Within r²SCAN+rVV10, the (102) surface of HgBe3Te4 [I-42m] is found to have a surface energy of 0.4 J/m2.

The (0001) face of gallium(II) sulfide (GaS) [No. 160] was studied in DFT (r2SCAN), where its surface energy equals 0.0 J/m2.

the Be₉Zn₃As₄Te₆(041) surface [No. 21] was studied in DFT (r2SCAN), where its surface energy equals 0.5 J/m2.

Within DFT (r2SCAN), the (10-11) surface of NaSr15Ir8Ta8O48 [R3] is found to have a surface energy of 1.7 J/m2.

The (100) face of nickel pyrovanadate (Ni₂V₂O₇) [No. 14] was studied in r²SCAN+U, where its surface energy equals 0.8 J/m2.

the rocksalt lithium bromide(210) surface [No. 225] was studied in r²SCAN+rVV10, where its surface energy equals 0.3 J/m2.

the Mg₅Nb₄O₁₅(001) surface [No. 1] was studied in DFT (r2SCAN), where its surface energy equals 0.9 J/m2.

The (121) surface of LuCoO3 perovskite [Pnma] (no spin) was studied in DFT (r2SCAN), where its surface energy equals 1.8 J/m2.